formula; space group; case; method; median mean free path of heat-carrying phonons [nm]; median speed of heat-carrying phonons [km s⁻¹]; median phonon lifetime (heat-carrying modes) [ps]
lanthanum scandium telluride LaScTe3; Pnma; 600 K; r2SCAN+rVV10; 5.6; 1.5; 3.5
Zn2ScSbO6; R3; 600 K; r2SCAN meta-GGA; 17; 3.3; 3.8
tetragonal Mo5Si3; I4/mcm; 300 K; r2SCAN meta-GGA; 72; 3.6; 18
tapiolite-(Mn) (MnTa2O6); -; 300 K; r2SCAN+U; 21; 2.8; 6.5
chromium tungsten oxide CrWO4; Cmmm; 300 K; r2SCAN+U; 71; 3.7; 18
kyanite-type Al2GeO5; P-1; 600 K; r2SCAN meta-GGA; 48; 4.9; 9.1
barium magnesium oxide BaMg2O3; Immm; 300 K; r2SCAN meta-GGA; 12; 3.4; 5.9
rubidium tantalum tungsten oxide RbTaWO6; Ima2; 300 K; r2SCAN meta-GGA; 3.7; 2.3; 1.5
SbB2O4F; P32; 300 K; r2SCAN meta-GGA; 43; 2.9; 9.7
L-Mg2NF; -; 300 K; r2SCAN meta-GGA; 59; 5.2; 10
Sr2Fe3O3Se2; Pbam; 600 K; r2SCAN meta-GGA; 4.1; 2.5; 1.6
manganese aluminum chromium sulfide Mn2AlCr3S8; R-3m; 600 K; r2SCAN meta-GGA; 64; 3.2; 14